DFT results

Q: What does r2SCAN meta-GGA give for Si17N21 in C2/m?
A: The mass per unit volume is 3.01 g/cm3, the decomposition energy (negative if stable) is 68 meV per atom and the cohesive energy is 5.91 eV per atom.

Task: estimate the r2SCAN meta-GGA result for ScZrB2 in R3m.
Answer: mass per unit volume 4.73 g/cm3, decomposition energy (negative if stable) 109 meV per atom, cohesive energy 6.21 eV per atom and DOS at EF 0.73 per eV per atom

Task: estimate the r²SCAN+rVV10 result for rhombohedral Br₆Cu₂Te in R-3, No. 148.
Answer: mass per unit volume 4.89 g/cm3, decomposition energy (negative if stable) 39 meV per atom and cohesive energy 2.54 eV per atom

Task: estimate the r²SCAN+U result for trigonal Co₂O₆Te in P-31m, No. 162.
Answer: mass per unit volume 6.78 g/cm3 and decomposition energy (negative if stable) 64 meV per atom

Task: estimate the r2SCAN meta-GGA result for tetragonal SiW₂ in I4/mcm, No. 140.
Answer: mass per unit volume 15.20 g/cm3, cohesive energy 7.00 eV per atom and DOS at EF 0.537 per eV per atom

Q: What does r²SCAN+D4 give for orthorhombic GaITe in Pnnm, No. 58?
A: The mass per unit volume is 5.06 g/cm3 and the decomposition energy (negative if stable) is -29 meV per atom.
Measurements on GaITe (phase not stated) find a density of 4.75 g/cm³.

Task: estimate the r2SCAN meta-GGA result for Pd3Pb in Pm-3m.
Answer: mass per unit volume 12.95 g/cm3, decomposition energy (negative if stable) -64 meV per atom, cohesive energy 4.10 eV per atom and DOS at EF 0.17 per eV per atom
Measurements on it find a density of 13.32 g/cm³ (synthetic).

Task: estimate the r2SCAN meta-GGA result for alpha-alane (aluminum hydride).
Answer: mass per unit volume 1.49 g/cm3 and cohesive energy 2.72 eV per atom
Experimentally, AlH3 (R-3c) has a density of 1.477 g/cm³ (α) and a cohesive energy of 2.67 eV per atom.

Task: estimate the r²SCAN+rVV10 result for kalsilite (AlKO₄Si) in P6₃, No. 173.
Answer: mass per unit volume 2.65 g/cm3, decomposition energy (negative if stable) -51 meV per atom and cohesive energy 6.04 eV per atom
When it is measured, the density is 2.59 g/cm³ (kalsilite, hexagonal, 293 K).

Task: estimate the r2SCAN meta-GGA result for HfTi2Os3 in P4/mmm.
Answer: mass per unit volume 15.13 g/cm3, decomposition energy (negative if stable) 29 meV per atom, cohesive energy 7.45 eV per atom and DOS at EF 0.14 per eV per atom

Task: estimate the DFT (PBEsol) result for Mg5HfAl2B4 in P-6m2.
Answer: mass per unit volume 3.63 g/cm3 and DOS at EF 0.31 per eV per atom

Q: What does r2SCAN meta-GGA give for monoclinic Ag₃Ir(CN)₆ (silver hexacyanoiridate) in Cm, No. 8 (nonmagnetic calculation)?
A: The mass per unit volume is 3.29 g/cm3 and the cohesive energy is 5.29 eV per atom.

Task: estimate the r²SCAN+rVV10 result for orthorhombic LiMo₃Se₃ (lithium molybdenum selenide) in Imma, No. 74.
Answer: mass per unit volume 6.18 g/cm3, cohesive energy 4.64 eV per atom and DOS at EF 0.07 per eV per atom

Task: estimate the r2SCAN meta-GGA result for trigonal Ga₂H₂Sr in P-3m1, No. 164.
Answer: mass per unit volume 4.86 g/cm3, decomposition energy (negative if stable) -77 meV per atom, cohesive energy 2.94 eV per atom and DOS at EF 0.03 per eV per atom

Q: What does r2SCAN meta-GGA give for Ti2TaMo2S2 in I4/mmm?
A: The mass per unit volume is 7.59 g/cm3, the decomposition energy (negative if stable) is 132 meV per atom, the cohesive energy is 5.82 eV per atom and the DOS at EF is 0.65 per eV per atom.

Task: estimate the DFT (PBE) result for trigonal K₂LaO₂ in P-3m1, No. 164.
Answer: mass per unit volume 3.23 g/cm3, decomposition energy (negative if stable) 72 meV per atom, cohesive energy 4.48 eV per atom and DOS at EF 0.13 per eV per atom

Task: estimate the r2SCAN meta-GGA result for monoclinic As₄Mn₃ in C2/m, No. 12.
Answer: mass per unit volume 6.10 g/cm3, decomposition energy (negative if stable) 66 meV per atom, cohesive energy 3.34 eV per atom and DOS at EF 0.28 per eV per atom

Task: estimate the r2SCAN meta-GGA result for hexagonal NiSbSr in P6₃/mmc, No. 194.
Answer: mass per unit volume 5.86 g/cm3, cohesive energy 3.72 eV per atom and DOS at EF 0.719 per eV per atom

Task: estimate the optB86b-vdW result for InC2N3 in Pm.
Answer: mass per unit volume 3.02 g/cm3 and decomposition energy (negative if stable) 331 meV per atom

Task: estimate the r2SCAN meta-GGA result for tetragonal GaPaRu₂ in P4/mmm, No. 123.
Answer: mass per unit volume 12.58 g/cm3, cohesive energy 6.09 eV per atom and DOS at EF 0.221 per eV per atom

Task: estimate the r2SCAN meta-GGA result for AlC₂Hf₃ MAX phase.
Answer: mass per unit volume 10.65 g/cm3, decomposition energy (negative if stable) -1 meV per atom, cohesive energy 7.22 eV per atom and DOS at EF 0.22 per eV per atom
In the lab, AlC2Hf3 (P63/mmc) shows a density of 10.65 g/cm³ (theoretical density from lattice parameters).

Q: What does r2SCAN meta-GGA give for orthorhombic LaNbO₄ (lanthanum niobate) in Cmc2₁, No. 36?
A: The mass per unit volume is 5.98 g/cm3, the decomposition energy (negative if stable) is 33 meV per atom and the cohesive energy is 7.01 eV per atom.
Experimentally, LaNbO4 (monoclinic, C2/c) has a density of 5.906 g/cm³ (powder, X-ray density, XRD unit cell).

Task: estimate the rev-vdW-DF2 result for orthorhombic Ca₂InSbTe₄ in Cmmm, No. 65.
Answer: mass per unit volume 5.33 g/cm3, decomposition energy (negative if stable) 18 meV per atom and DOS at EF 0.00 per eV per atom

Task: estimate the rev-vdW-DF2 result for hexagonal AlSiSr in P-6m2, No. 187.
Answer: mass per unit volume 3.23 g/cm3, decomposition energy (negative if stable) -36 meV per atom and DOS at EF 0.41 per eV per atom